Simulation summary

crystal; case; functional; shortest bond between an Rh atom of the adsorbate and an Rh atom of the surface [Å]; shortest adsorbate-to-substrate C–Rh bond distance [Å]; longest C–C bond in the adsorbed species [Å]; maximum Rh-C bond length within the adsorbate [Å]
Rh(CH2CHCHCH2)Cp adsorbed on Rh(211) precovered with 11.2 H per nm²; 1.78 nm² cell; rev-vdW-DF2; 2.64; 2.12; 1.49; 2.37